First-principles data

Q: What does DFT (PBE) give for a sheet of W2SSe3 (+1% uniaxial strain in its plane, at right angles to a shortest lattice vector) (remark: doubtful)?
A: The ionisation energy is 5.1 eV.

Q: What does TPSS give for TiMoCSi in R3m, no. 160 (remark: doubtful: it includes the strain energy of another functional's geometry)?
A: The heat of formation is -0.5 eV per atom.